hexagonal KBeP [P-6m2, #187] / PET-MAD-S 1.6 (machine-learned potential) / lowest zone-centre optic mode frequency (negative when imaginary): 135.3 cm⁻¹
tetragonal ordered Sn0.75Ge0.25O2 [P-4m2, #115], ε_biax = +2% in the (110) plane, all other strains zero / PBEsol / lowest zone-centre optic mode frequency (negative when imaginary): 47.56 cm⁻¹
monoclinic WNb3Si3Ge [Pm, #6] / PET-OMat-S (machine-learned potential) / lowest zone-centre optic mode frequency (negative when imaginary): 64.15 cm⁻¹
cubic LaFeO3 [Pm-3m] / r2SCAN (remark: doubtful) / lowest zone-centre optic mode frequency (negative when imaginary): 73.45 cm⁻¹